DFT results

Ta3NbW2C3 (P3m1) by r2SCAN -> density of electronic states g(E) within roughly 0.2 eV on either side of the Fermi level 0.323 states/eV per atom
monoclinic W₂NbTaB₂ (Pm) by HSE06 -> volume 13.6 Å³/atom
L12 PtFe₃ by HSE06 -> softest optical mode frequency at q = 0 (negative if unstable) 134.8 1/cm
TaWMo2S8 (P3m1), +1.5% biaxial strain in the (0001) plane, other dimensions held by LDA -> calculated Eg 0.00 eV